DFT results

MgZn2Te3 (Cmc21), temperature: 300 | r²SCAN | lattice thermal conductivity along c at 300 K by the Boltzmann equation in r2SCAN 13.82 W/(m K)
CdBeSe2 (I-42d), temperature: 300 | r2SCAN+rVV10 | lattice thermal conductivity along c at 300 K by the Boltzmann equation in r2SCAN 6.39 W/(m K)
AgMg2AlS4 (Pmn21), temperature: 300 | r2SCAN+rVV10 | lattice thermal conductivity along c at 300 K by the Boltzmann equation in r2SCAN 2.81 W/(m K) | rise in the lattice thermal conductivity in r2SCAN with dispersion forces at 300 K with one isotope of each element 1.0 %
Ca5CdO6 (C2/m), temperature: 300 | r²SCAN | lattice thermal conductivity along c at 300 K by the Boltzmann equation in r2SCAN 8.62 W/(m K)
ScAlCO (R-3m), temperature: 300 | r²SCAN | lattice thermal conductivity along c at 300 K by the Boltzmann equation in r2SCAN 16.21 W/(m K) | rise in the lattice thermal conductivity in r2SCAN at 300 K with one isotope of each element 0.1 %
NaLaScSbO6 (P21), temperature: 300 | r²SCAN | lattice thermal conductivity along c at 300 K by the Boltzmann equation in r2SCAN 2.39 W/(m K)
CdInSbTe (Pmn21), temperature: 300 | r2SCAN+rVV10 | lattice thermal conductivity along c at 300 K by the Boltzmann equation in r2SCAN 4.71 W/(m K)
ordered Mg0.2Zn0.8Se (I-4), temperature: 300 | r2SCAN+rVV10 | lattice thermal conductivity along c at 300 K by the Boltzmann equation in r2SCAN 12.85 W/(m K)
Mg2ZnS3 (Cmc21), temperature: 300 | r²SCAN | lattice thermal conductivity along c at 300 K by the Boltzmann equation in r2SCAN 15.88 W/(m K)
AlGeSe3 (R-3), temperature: 300 | r2SCAN+D4 | lattice thermal conductivity along c at 300 K by the Boltzmann equation in r2SCAN 1.53 W/(m K)
MgSc2S4 (Fd-3m), temperature: 300 | r2SCAN+rVV10 | lattice thermal conductivity along c at 300 K by the Boltzmann equation in r2SCAN 10.44 W/(m K)
HgGa4As4S (Cm), temperature: 300 | r²SCAN | lattice thermal conductivity along c at 300 K by the Boltzmann equation in r2SCAN 3.47 W/(m K)
AgMg2AlSe4 (I-42m) | r²SCAN | lattice thermal conductivity along c at 300 K by the Boltzmann equation in r2SCAN 2.67 W/(m K)
ordered Mg0.5Cd0.25Zn0.25Se (I-4), temperature: 300 | r²SCAN | lattice thermal conductivity along c at 300 K by the Boltzmann equation in r2SCAN 6.88 W/(m K) | rise in the lattice thermal conductivity in r2SCAN at 300 K with one isotope of each element 3.68 %
CuMg2GaSe4 (I-4), temperature: 300 | r²SCAN | lattice thermal conductivity along c at 300 K by the Boltzmann equation in r2SCAN 6.30 W/(m K)
Cu2SiTe3 (Cc) | r²SCAN | lattice thermal conductivity along c at 300 K by the Boltzmann equation in r2SCAN 6.30 W/(m K)
CaSc2Te4 (C2/m), temperature: 300 | r²SCAN | lattice thermal conductivity along c at 300 K by the Boltzmann equation in r2SCAN 3.36 W/(m K)
NdPdCl (P-3m1), temperature: 300 | r2SCAN+rVV10 | lattice thermal conductivity along c at 300 K by the Boltzmann equation in r2SCAN 0.53 W/(m K)
Mg4TiN4 (Cmcm), temperature: 300 | r²SCAN | lattice thermal conductivity along c at 300 K by the Boltzmann equation in r2SCAN 15.30 W/(m K)
ScGaO3 (C2/m), temperature: 300 | r²SCAN | lattice thermal conductivity along c at 300 K by the Boltzmann equation in r2SCAN 18.29 W/(m K) | rise in the lattice thermal conductivity in r2SCAN at 300 K with one isotope of each element 1.01 %
Sc3Ga5O12 (Pm), temperature: 300 | r²SCAN | lattice thermal conductivity along c at 300 K by the Boltzmann equation in r2SCAN 10.64 W/(m K)
CuMg2InSe4 (I-4), temperature: 300 | r²SCAN | lattice thermal conductivity along c at 300 K by the Boltzmann equation in r2SCAN 5.74 W/(m K) | rise in the lattice thermal conductivity in r2SCAN at 300 K with one isotope of each element 1.36 %
Cu2ZnO4 (I41/amd), temperature: 300 | r²SCAN | lattice thermal conductivity along c at 300 K by the Boltzmann equation in r2SCAN 7.01 W/(m K)
Mg3ZnSe4 (Pmn21), temperature: 300 | r2SCAN+rVV10 | lattice thermal conductivity along c at 300 K by the Boltzmann equation in r2SCAN 11.95 W/(m K)